Calculated properties

Within r2SCAN+rVV10, Cu2BeSnTe4 (Pmn21) is found to have a compression modulus of 56 GPa. Within r2SCAN meta-GGA, BaLa2PdO5 (P4/mbm) is found to have a compression modulus of 123 GPa. magnesium chromium oxide (Mg31CrO32) (P4/mmm) was studied in harmonic phonons (r2SCAN, with PBEsol+U's Born charges), where its lowest zone-center optical phonon frequency from r2SCAN (imaginary modes shown as negative) equals 162 cm-1, its largest vibrational wavenumber at the Brillouin-zone centre (r2SCAN, LO shift omitted) equals 634 cm-1, its softest cell-doubling zone-boundary phonon in r2SCAN (imaginary frequencies given as negative) equals -17 cm-1 and its phonon cutoff frequency from r2SCAN equals 702 cm-1. The (11-20) surface of TiVO3 (R3c) was studied in RPBE, where its ΔE_H (RPBE) equals -0.41 eV, its ΔE_O (RPBE) equals -1.10 eV and its ΔE_H* − ΔE_O* (RPBE) equals 0.70 eV. The (510) surface of Mn4Co5Ga (C2/m) was studied in r2SCAN meta-GGA, where its r²SCAN adsorption energy E_ads of molecularly adsorbed N2 equals -0.99 eV. The (10-14) surface of TiWC2 (R-3m) was studied in r2SCAN meta-GGA, where its work function φ equals 3.78 eV. titanium vanadium gallium nitride (TiVGaN) (P-3m1) was studied in r2SCAN meta-GGA, where its elongation of the crystal's equilibrium form equals 1.47, its degree of flatness of the equilibrium particle shape equals 1, its area fraction of the dominant facet family in the Wulff shape equals 50 %, its average surface energy of the equilibrium crystal shape equals 1.94 J/m², its ΔEf (5 nm particle) equals -0.897 eV/atom and its Wadell sphericity of the Wulff polyhedron equals 0.92. The (210) surface of Ca2Au2Bi (P4/mbm) was studied in r2SCAN+rVV10, where its work function φ equals 4.04 eV. Within GGA-PBEsol, Ca3Au3In intermetallic (Pnma) is found to have a ρ of 8.26 g/cm^3, a ΔE vs. competing phases of -6 meV per atom and a N(EF) of 0.46 per eV per atom. A neutral O vacancy defect (Vac_O) in bismuth titanium ruthenium oxide (BiTiRuO6) (P312) was studied in r2SCAN meta-GGA, where its ΔM_tot per vacancy equals 2 μB. AgCuCdSiTe4 (I-4) was studied in HSE06 hybrid DFT, where its theoretical minimum direct band gap equals 1.16 eV and its theoretical E_gap with SO coupling equals 0.93 eV. Within r2SCAN meta-GGA, a neutral O vacancy defect (Vac_O) in strontium scandium oxide (SrSc2O4) (Cmcm) is found to have a ΔM_tot per vacancy of 0.99 μB. thallium mercury tin selenide (Tl2HgSnSe4) (I-42m) was studied in HSE06 hybrid DFT, where its valence band complexity factor Nv*K* from HSE06 equals 1.3, its smallest principal hole effective mass (HSE06) equals 0.35 m_0, its largest eigenvalue of the HSE06 hole effective mass tensor equals 1.36 m_0, its minimum vertical separation between the two highest valence bands near the VBM (HSE06) equals 1.00 eV, its assured hole Fermi surface complexity factor (HSE06) equals 1.3 and its assured HSE06 hole DOS effective mass equals 0.54 m_0. Within the study of adsorption in HSE06 (starting from r2SCAN's structures), the (100) surface plane of calcium palladium phosphide (CaPd4P3) (Pnma) is found to have a HSE06 ΔE_ads(O) of -1.07 eV, an adsorption energy E_ads of OH calculated with the HSE06 hybrid functional of -0.25 eV and an atomic oxygen adsorption energy minus OH adsorption energy with the HSE06 hybrid functional of -0.82 eV. Within r2SCAN meta-GGA, Al in an interstitial position (Al_i) in lutetium tungsten oxide (Lu2W3O12) (Pbcn) is found to have a single-atom aluminum binding energy in the host of -1.65 eV, an intercalation voltage for one added Al atom of -0.55 V, a change in cell volume induced by one extra aluminum atom of -48.4 Å^3 and a change in total magnetization of the cell upon insertion of one Al atom of 1 μB. Within r2SCAN meta-GGA, BaGeSi3O9 (P-6c2) is found to have a volume of 12.9 Å³/atom.